| Crystal | Symmetry | Case | Theory | Remark | Defect formation enthalpy ΔH_f [eV] |
|---|---|---|---|---|---|
| Mg3Ir2RhIn3 | P-62m, hexagonal | neutral boron interstitial, pure-element reservoirs, 27-atom supercell | PBEsol | - | -0.7 |
| IrPdNi2Si2 | P4mm, tetragonal | neutral palladium-on-silicon antisite (next to 1 Ir, 4 Ni and 4 Pd), pure-element reservoirs, 24-atom supercell | PET-OMat-S (machine-learned potential) | - | 3.5 |
| Ti2InN | R3m, rhombohedral | neutral boron interstitial, pure-element reservoirs, 28-atom supercell | HSE06 | doubtful: it includes the strain energy of another functional's geometry | 2.1 |
| Mg4In4Sn | I4/mmm, tetragonal | neutral interstitial tin, pure-element reservoirs, 27-atom supercell | r2SCAN+rVV10 | - | 2.3 |